| compound | symmetry | case | method | result |
|---|---|---|---|---|
| ScNbO4 | Pnc2 | interstitial H, in the growth that favours it most | r²SCAN with HSE06 band edges | formation energy with Fermi level at valence band top (charge +1) -2.37 eV |
| FeP3O11(010) slab | C2/c, No. 15 | outermost layer O (out of PO3), subsurface 2 O, 2 O (out of PO3), 2 P, a half layer of O, 2 O, PO (out of PO3), 2 O, 2 Fe, 2 O, 2 O, PO2 (out of PO3) and 2 P | r²SCAN+U | filled surface states above valence top 1.49 eV; tensile surface stress averaged over directions -0.2 N/m |